Simulation summary

Os/BAs(001) interface
functional: r2SCAN with HSE06 band edges
remark: this method failed a lab check: a barrier's change between two contacts on one III–V crystal; this method failed a lab check: a barrier's change between two nitrides or other such compounds on Si or Ge
electron injection barrier: 1.18 eV
hole injection barrier: 0.58 eV

VPt3 on AlAs(001)
functional: r2SCAN with HSE06 band edges
remark: this method failed its lab check
electron injection barrier: 0.92 eV
hole injection barrier: 1.07 eV